Calculated properties

2H-molybdenum(IV) sulfide [P6₃/mmc, No. 194], nitrogen incorporated on the sulfur sublattice adjacent to niobium incorporated on the molybdenum sublattice (N(S)–Nb(Mo)), 2H polytype, at the measured lattice, charge 0, Cs symmetry, local vibrational mode: the 4th highest of 4, mostly of atoms other than the defect's N, in a phonon gap by r²SCAN (remark: its lab check passed, but had no case like this) → change in harmonic vibrational frequency on ¹⁵N labelling of the ¹⁴N atom of the defect -0.2 cm⁻¹
GaN (gallium(III) nitride), hydrogen at an interstitial site adjacent to a native nitrogen interstitial (Hᵢ–Nᵢ), charge 0, C1 symmetry, local vibrational mode: the 2nd highest of 8, a bend or wag of H across its bond to N by r²SCAN → change in harmonic vibrational frequency on ¹⁵N labelling of the ¹⁴N atom of the defect -2.6 cm⁻¹, change in harmonic vibrational frequency upon ¹⁵N labeling of one ¹⁴N located 1.02 Å from the H of the defect -1.9 cm⁻¹
alpha-quartz silicon dioxide [P3₂21, No. 154], hydrogen at an interstitial site adjacent to a native oxygen interstitial (Hᵢ–Oᵢ), charge 0, C1 symmetry, local vibrational mode: the 2nd highest of 2, a bend or wag of H across its bond to O, in a phonon gap by r²SCAN (remark: its lab check passed, but had no case like this) → change in harmonic vibrational frequency upon ¹⁸O labeling of the ¹⁶O atom of the defect -1.5 cm⁻¹
4H-silicon carbide [P6₃mc, No. 186], aluminum incorporated on the silicon sublattice adjacent to boron incorporated on the silicon sublattice (Al(Si)–B(Si)), 4H polytype, charge 0, Cs symmetry, local vibrational mode: the highest of 3, mostly of atoms other than the defect's B, in a phonon gap by r²SCAN (remark: its lab check passed, but had no case like this; the structure may be metastable in r2SCAN) → isotopic shift Δν in the harmonic approximation (¹⁰B relative to ¹¹B at the B atom of the defect) 3.1 cm⁻¹, ¹²C→¹³C isotope shift of the harmonic frequency for one C atom 1.66 Å from the defect's B -8.1 cm⁻¹
monoclinic hafnium dioxide, zirconium incorporated on the hafnium sublattice adjacent to nitrogen at an interstitial site (Zr(Hf)–Nᵢ), charge +3, C1 symmetry, local vibrational mode: the 2nd highest of 2 by r²SCAN (remark: its lab check passed, but had no case like this; the structure may be metastable in r2SCAN; may lie within the host's longitudinal optical band) → change in harmonic vibrational frequency on ¹⁵N labelling of the ¹⁴N atom of the defect -11.5 cm⁻¹, harmonic wavenumber shift Δν for ¹⁸O-for-¹⁶O substitution at one oxygen atom 1.39 Å from the defect's nitrogen -8.3 cm⁻¹
Si (silicon), substitutional carbon adjacent to oxygen at an interstitial site (C(Si)–Oᵢ), charge 0, Cs symmetry, local vibrational mode: the 4th highest of 5 by r²SCAN → change in harmonic vibrational frequency upon ¹⁸O labeling of the ¹⁶O atom of the defect -0.8 cm⁻¹, harmonic isotope shift ν(¹³C) − ν(¹²C) for substitution of the defect C atom -9.0 cm⁻¹
monoclinic zirconium oxide [P2₁/c, No. 14], silicon incorporated on the zirconium sublattice adjacent to hydrogen at an interstitial site (Si(Zr)–Hᵢ), charge +1, C1 symmetry, local vibrational mode: the 6th highest of 6, a bend or wag of H across its bond to O by r²SCAN (remark: may lie within the host's longitudinal optical band) → harmonic wavenumber shift Δν for ¹⁸O-for-¹⁶O substitution at one oxygen atom 0.99 Å from the defect's hydrogen -4.7 cm⁻¹
β-silicon nitride, boron incorporated on the silicon sublattice adjacent to a nitrogen vacancy (B(Si)–V(N)), charge 0, Cs symmetry, local vibrational mode: the only one, mainly a stretch of N-B by r²SCAN (remark: may lie within the host's longitudinal optical band) → isotopic shift Δν in the harmonic approximation (¹⁰B relative to ¹¹B at the B atom of the defect) 29.9 cm⁻¹, change in harmonic vibrational frequency upon ¹⁵N labeling of one ¹⁴N located 1.47 Å from the B of the defect -9.8 cm⁻¹
α-Al2O3 [R-3c], interstitial H next to interstitial O, charge -1, C1 symmetry, local vibrational mode: the 3rd highest of 5, shared by the defect's O and H by r²SCAN → change in harmonic vibrational frequency upon ¹⁸O labeling of the ¹⁶O atom of the defect -6.8 cm⁻¹, harmonic wavenumber shift Δν for ¹⁸O-for-¹⁶O substitution at one oxygen atom 0.99 Å from the defect's hydrogen -11.0 cm⁻¹
AlN (aluminum nitride), hafnium incorporated on the aluminum sublattice adjacent to a native nitrogen interstitial (Hf(Al)–Nᵢ), charge -2, Cs symmetry, local vibrational mode: the highest of 3 by r²SCAN → change in harmonic vibrational frequency on ¹⁵N labelling of the ¹⁴N atom of the defect -3.5 cm⁻¹, harmonic mode shift Δν on ¹⁵N labelling of one ¹⁴N site 2.28 Å away from the defect N -27.0 cm⁻¹
C [Fd-3m], interstitial B, charge +1, Cs but nearly C2v symmetry, local vibrational mode: the 2nd highest of 2 by r²SCAN (remark: the structure may be metastable in r2SCAN) → isotopic shift Δν in the harmonic approximation (¹⁰B relative to ¹¹B at the B atom of the defect) 33.1 cm⁻¹, ¹²C→¹³C isotope shift of the harmonic frequency for one C atom 1.44 Å from the defect's B -19.3 cm⁻¹
InGaZnO₄ (IGZO) [P2/m, No. 10], gallium on the zinc site adjacent to a native oxygen interstitial (Ga(Zn)–Oᵢ), Ga and Zn ordered in rows, charge -1, C1 symmetry, local vibrational mode: the only one found about its light atoms by r²SCAN (remark: its lab check passed, but had no case like this; further local modes may be missing) → change in harmonic vibrational frequency upon ¹⁸O labeling of the ¹⁶O atom of the defect -32.8 cm⁻¹